With DFT-r2SCAN, we obtain for ordered Ge0.25Si0.75O2 (C2/m) a calculated smallest direct gap of 4.901 eV.

Calculations on LiScO2 (P3m1) (on the lattice of LiAlO2) with SCAN yield a calculated smallest direct gap of 4.261 eV.

Calculations on BiScAl2O6 (I-42m) with PBEsol0 yield a calculated smallest direct gap of 4.439 eV.

With DFT-PBE, we obtain for InSc3N4 (I4/mmm) (on the lattice of YSc3N4) a calculated smallest direct gap of 0.713 eV.

With r2SCANh, we obtain for SrZrO2Se (P4/mmm) a calculated smallest direct gap of 3.382 eV.

With PBE0@PBE, we obtain for cubic perovskite YAlO3 a calculated smallest direct gap of 6.058 eV.

Calculations on rock-salt LiH with DFT (LDA) yield a calculated smallest direct gap of 2.529 eV.

With DFT-PBE, we obtain for Sc2InN3 (I4/mmm) (-1.5% uniaxial strain along [001]) a calculated smallest direct gap of 0.578 eV.

With HSEsol, we obtain for In6WO12 (R-3) a calculated smallest direct gap of 3.616 eV.

Calculations on CdSiS2 (P-6m2) with r2SCAN+rVV10 (remark: doubtful: the gap is so narrow that the bands may be crossed or inverted) yield a calculated smallest direct gap of 0.369 eV.

With AM05, we obtain for YLuSi2O7 (C2/m) a calculated smallest direct gap of 4.856 eV.

With PBE0, we obtain for ordered Ge0.5Si0.5O2 (I-4) a calculated smallest direct gap of 7.376 eV.

Calculations on orthorhombic BaI2 (Pnma) with HSE06@PBE yield a calculated smallest direct gap of 4.166 eV.

Calculations on CuPt-type In0.5Ga0.5P (+1.5% biaxial strain in the (0001) plane) with HSE06@PBE yield a calculated smallest direct gap of 1.088 eV. In the lab, unstrained In0.5Ga0.5P (CuPt-ordered, R3m) shows a band gap of 1.85 eV (298 K, ordered alloy, smallest gap observed).

Calculations on Cd3S2Se (P3m1) (-3% biaxial strain in the (10-10) plane) with PBE0@PBE yield a calculated smallest direct gap of 2.367 eV.

Calculations on LaAl3O6 (P3m1) with DFT-HSE06 yield a calculated smallest direct gap of 3.927 eV.

With HSE06@PBE, we obtain for SrSn6N8 (Imm2) a calculated smallest direct gap of 2.760 eV.

Calculations on PbSiC2 (P3m1) (-1% biaxial strain in the (0001) plane) with DFT-r2SCAN yield a calculated smallest direct gap of 0.721 eV.

Calculations on scheelite-type HfSiO4 (I41/a) with PBE0@PBE yield a calculated smallest direct gap of 7.776 eV.

Calculations on Sr2TiSnO6 (P4/mmm) with HSE06+D3(BJ)-ATM yield a calculated smallest direct gap of 3.883 eV.

Calculations on 2H-SiC with GW (G0W0 from PBE) yield a calculated smallest direct gap of 4.920 eV. Measurements on SiC (cubic, F-43m) find a smallest direct gap of 6.0 eV (300 K).

With DFT-HSE06, we obtain for Pb3ZrTi2O9 (Pmm2) (+3% biaxial strain in the (100) plane) a calculated smallest direct gap of 3.570 eV.

Calculations on WSe3 (P4/ncc) with DFT-r2SCAN yield a calculated smallest direct gap of 0.694 eV.

With DFT-PBE, we obtain for brookite TiO2 (Pbca) (-4.5% biaxial strain in the (001) plane) a calculated smallest direct gap of 2.267 eV. Experimentally, unstrained TiO2 (brookite, Pbca) has a band gap of 3.12 eV.

With DFT (LDA), we obtain for In8SeS7 (P3m1) (at 0.5 GPa) a calculated smallest direct gap of 0.610 eV.

Calculations on ordered LiTa0.5Nb0.5S3 (R3) (-1% biaxial strain in the (0001) plane) with HSE06@PBE yield a calculated smallest direct gap of 1.785 eV.

Calculations on Cd4Zn4S7Se (P3m1) with r2SCAN+D3(BJ) yield a calculated smallest direct gap of 1.754 eV.

Calculations on Na3AsS4 (P-421c) (+2.4% biaxial strain in the (100) plane) with HSE06@PBE yield a calculated smallest direct gap of 2.581 eV.

Calculations on cubic GeTe (Fm-3m) with DFT-PBE yield a calculated smallest direct gap of 0.291 eV.

Calculations on ordered BeSe0.75S0.25 (P-43m) (-3% biaxial strain in the (111) plane, other dimensions held) with GW (G0W0 from PBE) yield a calculated smallest direct gap of 3.414 eV.

With HSEsol, we obtain for Ga3PAsSb (Cm) a calculated smallest direct gap of 0.862 eV.

Calculations on a 2D sheet of HfSTe (+0.75% biaxial strain in its plane) with HSE06@PBE yield a calculated smallest direct gap of 1.450 eV.